Simulation summary

Formula, Symmetry, Case, Method, Remark, Result
V₄N₃, -, "(100) slab, thickness of about 8 Å, with substitution of the outermost V by Nb", optB88-vdW, -, density of states within about 0.2 eV of the Fermi level 0.698 states/eV per atom
CaY₃, -, "(0001) slab, film thickness ca. 11 Å, {0001} surface in the underlying hexagonal setting, La substitution at the outermost Ca positions", DFT (r2SCAN), -, density of states within about 0.2 eV of the Fermi level 1.706 states/eV per atom
Hf2VCN2, P3m1, "Ta substituting for Hf (next to 6 N), 1 in 8", BEEF-vdW, doubtful: it includes the strain energy of another functional's geometry, substitution energy 1.8 eV
CaMgSn6, P4/mmm, "Y substituting for Ca, 1 in 4", DFT (r2SCAN), -, substitution energy -0.2 eV
Y3PtZn2, P-3m1, "neutral Y vacancy (8-fold site), 36-atom cell, from the pure elements", hybrid DFT (HSE06), doubtful: it includes the strain energy of another functional's geometry, formation energy 2.4 eV
D019 MoCo₃, -, -, r2SCAN+rVV10, -, density of states within about 0.4 eV of the Fermi level 0.697 states/eV per atom; spin polarisation near the Fermi level 2.72 %; largest spin moment on one atom 0.800 μB
RbSnCl₃ (100), "P2₁/m, no. 11", 10.9 Å thin film, rSCAN, doubtful: it includes the strain energy of another functional's geometry, surface energy 0.1 J/m2
In₄AlAs₃Sb₂ (11-20), "R3m, no. 160", 6.5 Å thin film, optPBE-vdW, -, ionization potential 5.0 eV
Ag2HgSiSSe3, Cm, "As substituting for S, 1 in 4", DFT-LDA, -, computed gap between filled and empty levels 0.000 eV
LaAg₂Zn, -, "(11-20) slab, ca. 11 Å thick, in the ordered crystal's own setting", hybrid DFT (HSE06), -, computed band gap 0.0 eV
LiLa₂FeO₆, "R-3, no. 148", "lutetium substitutional on lanthanum (Lu(La)), x_Lu = 25%", TPSS, not the ground state, net spin moment of the cell 6 μB; largest spin moment on one atom 2.313 μB
Hf5Te4, I4/m, "Y substituting for Hf (12-fold site), 6.67% Y", AM05, -, density of states within about 0.4 eV of the Fermi level 0.605 states/eV per atom